Simulation summary

According to BLYP, ScInN2 (R-3m) has an effective mass of electrons of 0.22 m₀.
At the HSE06 level, Li2MgZnBi2 (P-4m2) (on the lattice of Li2MgZnSb2) shows a lowest q = 0 optical phonon frequency ν_opt (minus sign if imaginary) of 41.79 cm⁻¹.